Compound & Symmetry & Case & observed & Functional & Remark & ΔHf [eV per atom] \\
\hline
GeMg3Sb6Si2 & P31m & - & - & r2SCAN & - & 0.02 \\
CuPtZr2 & P4/mmm & - & - & PET-OMat-S (machine-learned potential) & - & -0.55 \\
YNi4Al & P-6m2 & - & - & LDA & doubtful: it includes the strain energy of another functional's geometry & -0.45 \\
K3ZnCl5 & I4/mcm & - & - & LDA & doubtful: it includes the strain energy of another functional's geometry & -2.00 \\
NbPtTe4 & P2/m & - & - & AM05 & doubtful: it includes the strain energy of another functional's geometry & -0.25 \\
AlBi2O6Ti & P4/mmm & - & - & PBEsol & - & -2.11 \\
Nb2Si4TaTi & Pmm2 & - & - & SCAN & doubtful: it includes the strain energy of another functional's geometry & -0.35 \\
3C-SiC & F-43m & - & formation enthalpy = -65.3 kJ/mol (cubic, beta, 298.15 K) & MACE-MPA-0 (machine-learned potential) & doubtful: it includes the strain energy of another functional's geometry & -0.28 \\
Ni8In3Bi & P-6m2 & - & - & PBE & - & 0.03 \\
HfO8Ti2Zr & C222 & - & - & PBEsol & - & -3.35 \\
HfNZr & Pm & - & - & PBEsol & - & -1.41 \\
Mo2SeTe3 & P-3m1 & P-3m1 order with 20% unlike pairs & - & PET-MAD-S 1.6 (machine-learned potential) & doubtful: it includes the strain energy of another functional's geometry & -0.40 \\